{"compound": "Y5ScPt6", "space_group": "C2/m", "method": "HSE06", "density of states within about 0.4 eV of the Fermi level [states/eV per atom]": 0.473}
{"compound": "RhZrMg2", "space_group": "No. 12", "system": "point defect v_Rh^0, 32-atom supercell", "method": "r2SCAN+rVV10", "density of states within about 0.4 eV of the Fermi level [states/eV per atom]": 0.553}
{"compound": "La8As3Se5", "space_group": "No. 166", "system": "point defect Te_Se (site 1 of 3), substitution level 1/10", "method": "HSE06", "density of states within about 0.4 eV of the Fermi level [states/eV per atom]": 0.381}
{"compound": "MgZr2Pt", "space_group": "P4mm", "method": "r2SCAN", "density of states within about 0.4 eV of the Fermi level [states/eV per atom]": 0.515}